Compound & Case & Method & Remark & Result \\
\hline
single Co adatom at a triangular-microfacet step edge (B step) on the (111) face of Au & - & r2SCAN+rVV10 & this method missed its lab check on barriers & Ed on the upper terrace (hop mechanism) 0.101 eV; energy barrier for hops parallel to the step, at its lower edge 0.343 eV; descent saddle-point energy for the hop mechanism, relative to the upper-edge adsorption site 0.460 eV; saddle-point energy for hopping down the step relative to the terrace-diffusion saddle point 0.312 eV; descent saddle-point energy for the exchange mechanism, relative to the upper-edge adsorption site 0.076 eV; step-edge (Ehrlich–Schwoebel) barrier for interlayer exchange, descent saddle minus terrace saddle -0.071 eV \\
argon solute at the Σ3[11̄0](111) symmetrical tilt grain boundary in body-centered cubic molybdenum & one solute atom per 0.69 nm² & RPBE & only its sign in r2SCAN was checked against measurements & Rice-Wang strengthening energy per solute atom (positive = strengthening, negative = embrittling), solute in its most stable site on either fracture surface -6.77 eV \\